{"formula": "W(110), with half a layer of O in threefold hollows (2×1)", "case": "surface W atom (bonded to 2 H, O and 10 W; 1.2 Å below the adsorbate-free surface's top heavy atom) beside the adsorbed product of the step H2 → H* + H* (H2 dissociates at a bond to H), coverage 0.88 per nm²", "xc": "PBEsol ΔSCF on r²SCAN+rVV10 geometries", "remark": "its lab check passed, but had no case like this; the product may have lower forms", "core-level W 4f7/2 binding energy (from the Fermi level, calibrated to one measured line) [eV]": 31.59, "core-level W 4f7/2 binding-energy shift (relative to the substrate's own line) [eV]": 0.20}